Simulation summary

compound & space group & case & method & remark & DFT-r2SCAN energy of side-by-side H$_{2}$S dissociation products [eV] \\
\hline
intermetallic ZrPd$_{4}$Au$_{4}$ & I4/mmm, tetragonal & (301) slab & DFT-r2SCAN & on (301), S next to Pd and Zr, H to Au, Pd and Zr & -1.81 \\
intermetallic TmNiIn$_{4}$ & Cmcm, orthorhombic & (112) slab & DFT-r2SCAN & on (112), S next to Ni and Tm, H to In and Tm & -1.51 \\
intermetallic DyPdIn$_{5}$ & P4/mmm, tetragonal & (112) slab & DFT-r2SCAN & on (112), nearest to In & -1.05 \\
ZrNiAl-type AlPdY & - & (11$\bar{2}$1) slab & DFT-r2SCAN & on the YPd side of (11−21), next to Pd and Y & -1.73 \\